DFT results

With r2SCAN with HSE06 band edges, we obtain for Ba on Cs's site in CsNbB2O6 (Pmn21) (in the growth that favours it most) (remark: further charges may be stable) a formation energy with Fermi level in mid gap of -0.85 eV.

With r2SCAN+rVV10, we obtain for a (041) slab of tantalum nickel selenide Ta₂NiSe₅ (Cmcm) (terminated by Se (out of 3 Se) over Se, a half-occupied layer of Ta, Ni, Se, Ta, 3 Se, 2 Se (out of 3 Se) and Se) a tensile surface stress averaged over directions of 0.2 N/m.